Relaxed structures from a DFT study of Sr on Hf's site next to Ti on Hf's site in HfO2 (P21/c)

They can include metastable forms, forms that only their symmetry keeps from distorting, and reference structures, such as a clean host or a free molecule. Many lattices were held, and may come from another functional. Learned potentials proposed many of the starting structures, and made any amorphous part.

A supercell with the defect (46 Hf, 96 O, 1 Sr and 1 Ti atoms, charge -1, net moment 1 μB), relaxed in HSE06:
144
Lattice="-4.2489 10.3633 -5.2169 4.2489 10.3633 5.2169 11.0918 -5.1816 -5.2374" pbc="T T T"
Sr 7.939 5.205 -8.988
O 6.098 6.558 -7.859
O 6.528 3.698 -7.683
O 6.698 9.034 -7.738
O 8.477 0.874 -7.061
O 3.338 6.02 -7.021
O 8.486 11.245 -7.042
O 8.583 6.054 -6.856
Hf 5.106 4.969 -6.773
Hf 5.101 10.12 -6.772
Hf 7.288 2.353 -6.307
Hf 7.314 7.508 -6.327
Hf 2.203 7.557 -6.305
O 9.008 -1.692 -6.034
O 3.91 3.452 -6.021
O 9.01 3.451 -6.022
O -1.239 8.633 -5.966
O 3.914 8.628 -6.038
O 9.028 8.649 -6.025
O 10.796 -3.868 -5.456
O 10.852 1.255 -5.366
O 5.735 1.246 -5.339
O 0.602 6.43 -5.35
O 5.74 6.42 -5.305
O 10.904 6.447 -5.291
O 0.632 11.6 -5.34
O 5.724 11.605 -5.348
O 10.885 11.554 -5.344
O 6.226 3.921 -5.101
O 1.085 9.044 -5.095
O 6.216 9.098 -5.127
O -2.14 12.286 -4.463
O 8.045 1.702 -4.411
O 2.934 6.904 -4.428
O 8.025 6.933 -4.376
O 2.925 12.085 -4.434
O 8.032 12.057 -4.438
Ti -0.51 7.784 -4.344
Hf 4.656 7.987 -4.151
Hf -0.45 13.198 -4.154
Hf 4.649 13.154 -4.153
Hf 9.729 13.153 -4.155
Hf 9.823 -2.441 -4.142
Hf 4.654 2.815 -4.144
Hf 9.747 2.8 -4.133
Hf 9.754 7.985 -4.138
Hf 6.891 0.191 -3.691
Hf 11.992 0.204 -3.71
Hf 1.76 5.414 -3.697
Hf 6.869 5.4 -3.702
Hf 12 5.409 -3.677
Hf 11.969 10.543 -3.707
Hf 1.736 10.583 -3.723
Hf 6.864 10.561 -3.71
Hf 6.875 15.758 -3.7
O 8.608 -0.901 -3.422
O 3.492 4.341 -3.44
O 8.591 4.321 -3.427
O 3.48 9.504 -3.439
O 8.588 9.487 -3.414
O 3.481 14.672 -3.433
O 8.569 14.668 -3.431
O -0.996 9.226 -3.272
O 0.217 6.636 -2.788
O 10.405 11.623 -2.76
O 5.309 1.321 -2.724
O 10.42 1.324 -2.746
O 5.307 6.528 -2.722
O 10.408 6.516 -2.717
O 0.2 11.73 -2.709
O 5.314 11.69 -2.744
O 5.298 16.879 -2.729
O 5.789 -1.343 -2.497
O 5.791 3.842 -2.511
O 10.877 3.844 -2.496
O 0.668 3.884 -2.504
O 5.784 9.027 -2.513
O 10.91 9.019 -2.513
O 0.694 14.239 -2.483
O 5.78 14.195 -2.51
O 0.883 9.2 -2.297
O 2.498 0.832 -1.781
O 7.62 0.846 -1.812
O 2.496 6.049 -1.812
O 7.598 6.033 -1.792
O 12.723 6.063 -1.826
O 7.612 11.224 -1.816
O 2.531 11.269 -1.839
O 2.51 16.409 -1.814
Hf 4.218 10.16 -1.552
Hf 4.221 15.312 -1.556
Hf 4.226 -0.233 -1.513
Hf -0.911 4.959 -1.523
Hf 4.243 4.976 -1.545
Hf 9.329 4.966 -1.529
Hf 9.332 10.148 -1.54
Hf -0.902 15.312 -1.522
Hf -0.861 10.168 -1.38
Hf 1.349 2.39 -1.072
Hf 6.446 2.366 -1.104
Hf 11.536 2.371 -1.102
Hf 1.338 7.52 -1.065
Hf 6.44 7.559 -1.091
Hf 11.563 7.56 -1.079
Hf 1.343 12.747 -1.087
Hf 6.456 12.741 -1.092
Hf 1.273 17.911 -1.13
O 3.099 3.481 -0.876
O 8.166 3.437 -0.833
O 13.168 3.509 -0.807
O 8.157 8.637 -0.809
O 3.04 8.655 -0.807
O 3.057 13.825 -0.811
O 4.87 6.448 -0.115
O 9.985 6.436 -0.116
O 4.888 11.626 -0.138
O 0.118 19.29 -0.05
O 0.242 3.945 0.103
O 5.39 3.94 0.091
O 10.442 3.923 0.11
O 5.356 9.116 0.089
O 10.462 9.101 0.104
O 0.253 14.256 0.127
O 5.364 14.3 0.101
O 0.224 9.098 0.178
O 2.072 6.905 0.795
O 7.177 6.908 0.8
O 12.299 6.899 0.791
O 2.107 12.071 0.799
O 7.188 12.084 0.807
O 2.112 17.282 0.795
Hf 3.793 8.001 1.067
Hf 8.9 7.981 1.076
Hf 3.808 13.169 1.076
Hf 6.009 5.396 1.52
Hf 6.014 10.578 1.519
O 2.658 4.375 1.789
O 2.611 9.485 1.817
O 7.726 9.471 1.827
O 2.624 14.685 1.792
O 4.441 6.535 2.49
O 4.472 11.701 2.455
O 4.941 9.033 2.674
Hf 3.353 10.143 3.7
